Simulation summary

Ga<sub>4</sub>Mo<sub>3</sub> (space group Immm, orthorhombic) / DFT (LDA) / near-Fermi-level density of states (DOS, window half-width ≈ 0.4 eV) 0.585 states/eV per atom
In<sub>2</sub>AlCu<sub>2</sub>Ni<sub>2</sub> (space group Amm2, orthorhombic) / hybrid DFT (HSE06) / calculated band gap 0.00 eV
At (space group Cmce), sheet, 3 layers / HSE06+D3 / ionization potential 6.07 eV
Hf4NiSi (space group P4/mcc) / DFT (r2SCAN) / lattice constant a 6.477 Å / lattice parameter c 5.210 Å / D<sub>calc</sub> 12.17 g/cm^3 / average distance from each atom to its closest neighbor 2.686 Å / minimum interatomic distance 2.605 Å